DFT results

Task: estimate the MACE-MPA-0 (machine-learned potential) result for SnGeSi4O12 (space group C2).
Answer: bulk elastic modulus 34 GPa

Q: What does r2SCAN+rVV10 give for a sheet of GeBi2Te4 (space group R3m) (2 layers) (remark: doubtful)?
A: The VBM depth below vacuum is 4.27 eV.

Task: estimate the r²SCAN result for TaN (space group P-3m1).
Answer: lattice parameter a 2.907 Å and length of lattice vector c 5.901 Å

Task: estimate the GGA-PBEsol result for a (10-10) thin film of gallium nitride GaN (thickness ~8 Å, B replacing the outermost Ga atoms).
Answer: VBM depth below vacuum 6.01 eV

Q: What does DFT-LDA give for the (11-20) surface of FeCo2 (space group P-6m2) (6.1 Å film)?
A: The net spin moment is 1.98 μB/atom.

Q: What does PET-OMAD-S+D3(BJ) (machine-learned potential) give for AlInAsSb (space group Pmm2)?
A: The ΔH_mix relative to In2AsSb (P-4m2) and Al2AsSb (P-4m2) is 6.710 meV per atom.

Task: estimate the optB88-vdW result for the tungsten molybdenum silicide WMoSi4 (space group Cmmm) (remark: doubtful: it includes the strain energy of another functional's geometry).
Answer: E_f -0.26 eV atom⁻¹

Q: What does HSE give for the (10-10) Ge3Sn surface (space group P-3m1) (3.6 Å film with H-terminated surfaces)?
A: The calculated band gap E_g is 1.91 eV.

Q: What does GGA-PBEsol give for a neutral Al vacancy in RhAl3 (space group Pm-3m) (32-atom cell)?
A: The average outward breathing displacement of the defect's nearest neighbours is -0.053 Å and the maximum displacement of a host atom from its unrelaxed position is 0.157 Å.

Task: estimate the r²SCAN result for the (010) ZrGeO4 surface (space group Cmmm) (6.7 Å slab).
Answer: VBM depth below vacuum 7.80 eV

Q: What does SevenNet-l3i5 (machine-learned potential) give for the V_{Sc}[0] defect (site 1 of 2) in scandium indium aluminum nitride Sc2In3AlN6 (space group Pm) (24-atom supercell, referenced to the pure elements)?
A: The energy of formation is 6.74 eV.

Task: estimate the PW91 result for the V_{Mg}[0] defect in magnesium titanium oxide MgTi2O4 (space group I41/amd) (28-atom supercell, referenced to the pure elements) (remark: doubtful: it includes the strain energy of another functional's geometry).
Answer: energy of formation 1.48 eV